Computed values

TiRu3O8 (P2/m, monoclinic), (001) biaxial strain, ε_∥ = -3%, ε_⊥ = 0 | GGA-PBE | density of states within about 0.4 eV of the Fermi level: 0.585 states/eV per atom
Ga4B2N3P3 (P3m1, trigonal), at p = 1.5 GPa | LDA | density of states within about 0.4 eV of the Fermi level: 0.146 states/eV per atom
Li6CdIn5 (P3m1, trigonal) | rSCAN (remark: doubtful) | density of states within about 0.4 eV of the Fermi level: 0.136 states/eV per atom
ZrTaTi2Si4 (Cmmm, orthorhombic) | GGA-PBEsol | density of states within about 0.4 eV of the Fermi level: 0.568 states/eV per atom | energy relative to the Pmmm order: -3.344 meV/atom